Task: estimate the DD-PBE0 on r²SCAN geometries result for a single La interstitial in borosilicate glass containing four B per 15 Si atoms (total charge +2, E_F halfway between the band edges, sample mean over cells with the metal at each cell's lowest-energy site) (remark: not checked against measurements; the glass is a bond-switching model).
Answer: E_sol (ref. free La atom) -5.29 eV

Task: estimate the ωB97M-V/SMD//B3LYP-D4 result for the fourth transition state in the aqueous cleavage of the Si-N bond of SiF3-NHSiH3 (a cluster model of silicon nitride) by water (helped by H2SO4) (3 further explicit waters, etchant at 1 mol/L, its parts already together, associative path; at this point: Si-O breaks and H transfer).
Answer: Si-N Wiberg bond order (bond to the leaving group) 0.47, IAO atomic charge at the Si centre 1.95 e and charge of the departing N atom in the intrinsic atomic orbital basis -0.93 e

Q: What does CCSD(T)//ωB97X-D3(BJ) give for the gas-phase ion-pair formation e⁻ + BCl(NMe2)2 → BCl(NMe2)⁻ + NMe2⁺ (rearranged) + e⁻ (remark: not checked against measurements)?
A: The 0 K thermochemical limit for the reaction is 9.91 eV.

Task: estimate the transition-state theory on r²SCAN+rVV10 result for the etch step (*Ge)2(*GeH)Ge(OH) + HF(g) → (*Ge)(*GeH)GeF(OH) + *GeH (HF breaking the Ge-Ge back bond) on (100)-oriented germanium (2×1 surface, 1 OH + 1 H on each dimer, all OH on one side of the dimer row) (at the Ge that loses its 2.44 Å bond, starting from O at 1.80 Å and Ge at 2.44, 2.45, 2.52 Å, 1.28 nm² surface cell) (remark: this method missed its lab check on barriers).
Answer: log10 of the elementary-step rate per free surface site in s⁻¹ from the gas at p = 1 Torr and T = 250 °C -7.0, log10 of the elementary-step rate per free surface site in s⁻¹ from the gas at p = 1 Torr and T = 600 °C -3.2, base-10 logarithm of the first-order rate constant in s⁻¹ for reaction of the adsorbed reactant at 25 °C -16.8, base-10 logarithm of the first-order rate constant in s⁻¹ for reaction of the adsorbed reactant at 250 °C -4.1 and base-10 logarithm of the first-order rate constant in s⁻¹ for reaction of the adsorbed reactant at 600 °C 2.7

Task: estimate the r2SCAN result for a Ge–Hf defect pair (Ge_Y–Hf_Y) in cubic Y2O3 (charge 0, on the Y site with 6 O at 2.28 Å and the Y site with 6 O at 2.25 to 2.33 Å, atom: Hf with 6 O at 2.00 to 2.28 Å, part of the defect).
Answer: Hf Bader charge q (ground state) 2.60 e

Task: estimate the r2SCAN result for diffusion of the interstitial C along the coincidence interface of C54 TiSi2(001) with Ru(0001) (matched at 1:3 surface cells, rotated by 29.9°, Ru strained by 2% and 1.4%, with a the shortest axis and c the longest) (remark: this method missed its lab check; an idealized interface).
Answer: defect segregation energy, E_seg, from the TiSi2 bulk to the boundary (negative for attraction) -0.72 eV

Task: estimate the rev-vdW-DF2//r²SCAN+rVV10 result for the reaction SiH2Cl* → SiHCl* + H* (decomposition of an adsorbed fragment; the group's H moves to a surface Si atom that is three or more bonds from its site, and its Si atom bonds to a surface Si atom that is two bonds from its site) at the two atoms of one dimer (Si-SiH2Cl and Si-Cl) on otherwise adsorbate-free Si(001) 2×1 surface with one P atom in the subsurface directly under the adsorption site (2.36 nm² surface cell) (remark: not checked against measurements; a bare dimer is flat rather than buckled in some state; its electronic state is in doubt; the reference surface relaxed to a lower form).
Answer: ΔE_rxn -0.11 eV

Task: estimate the PBE0-D3(BJ)//ωB97X-D3(BJ) result for the gas-phase dissociation InMe2(iPr-amd) → InMe2 + iPr-amd (iPr-amd: N,N'-diisopropylacetamidinato) (remark: not checked against measurements).
Answer: D_0 3.61 eV

Q: What does RPBE//rev-vdW-DF2 give for the surface reaction SiCl4* → SiCl3* + Cl* on silicon-terminated Mo3Si(110) precovered with 3.0 CO/nm² (surface cell area 1.35 nm²) (remark: any barrier to entering the layer is left out; DFT didn't follow the whole path)?
A: The apparent activation energy relative to the gas-phase reactant is 1.00 eV.

Q: What does r2SCAN give for an In atom (neighbours O at 2.11, 2.13, 2.17, 2.20, 2.28 and 2.44 Å; nearest metal Zn at 3.05 Å; 2.27 Å from the defect) at an O vacancy (charge +2; the missing O was bonded to 2 In and 2 Zn; nearest metals Zn at 2.1 Å, In at 2.2 Å, In at 2.3 Å, Zn at 2.5 Å and Ga at 2.7 Å) in amorphous InGaZnO4 quenched at 3 K/ps (remark: such values missed their lab check, which had only other elements; a learned potential made the glass; includes a lasting rearrangement of the glass; the sign means little, as η is near 1)?
A: The ¹¹⁵In quadrupolar coupling constant C_Q is 135 MHz and the quadrupolar asymmetry parameter η_Q is 0.93.

Task: estimate the r²SCAN on HSE06 geometries result for Be on Si's site next to Cl on C's site in 4H-SiC (P63mc) (4H polytype, charge 0, spin 1/2, on the hexagonal site of C and the quasi-cubic site of Si, about C1 symmetry, nucleus: Si with 4 C at 1.88 to 1.89 Å and 1 Si at 2.63 Å, 2.63 Å from the atom with the most spin).
Answer: spin-up minus spin-down electron count in the atom's Voronoi cell 0.056 electrons

Q: What does LAK on r²SCAN+rVV10 geometries give for 2H-WS2 (P63/mmc) doped on the S site to Sb/(Sb + S) = 6.25% (2.3×10²¹ cm⁻³) (layered bulk, periodic dopants (q = 0), undoped r2SCAN+rVV10 cell, w/o SOC) (remark: not checked against measurements; its carriers are neither clearly free nor bound)?
A: The net magnetisation per impurity atom is 0.69 μ_B, the site-projected magnetic moment of Sb is 0.15 μ_B and the spin moment on the atoms adjacent to Sb is 0.18 μ_B.